Computed values

Crystal  Case  Method  Remark  Result
Pd(111) surface, no adsorbates or surface termination groups  reaction H2O → OH* + H* (dissociative adsorption), 1.05 nm² simulation cell  r2SCAN+rVV10  r2SCAN+rVV10's magnetism here may be an artefact  TS bond length of the H–O bond that is cleaved 1.63 Å; lower bound on the TS imaginary frequency 707 1/cm
(101) surface of α-cristobalite SiO2 with 4.9 Q³ silanols per nm²  reaction O-H* + Ti(C5Me5)(OMe)3 → O-Ti(C5Me5)(OMe)2* + MeOH (first ligand exchange), computational cell spanning 1.63 nm^2  r2SCAN+rVV10  -  TS bond length of the new H-O bond 1.17 Å; TS bond length of the new Ti-O bond 2.26 Å; TS bond length of the scissile O-H bond 1.23 Å; TS bond length of the scissile Ti-O bond 2.10 Å; TS imaginary frequency (lower bound) 566 1/cm
hydroxylated anatase TiO2(001) with 4.7×10¹⁴ cm⁻² terminal OH groups  reaction OH* + HCOOH → O2CH* + H2O (surface group's replacement), 1.28 nm² simulation cell  r2SCAN+rVV10  the saddle covers only a later part of the step  d(H–O) at the TS (bond formed) 0.97 Å; d(Ti–O) at the TS (bond formed) 2.68 Å; TS bond length of the O–H bond that is cleaved 1.85 Å; TS bond length of the Ti–O bond that is cleaved 1.99 Å; lower bound on the TS imaginary frequency 64 1/cm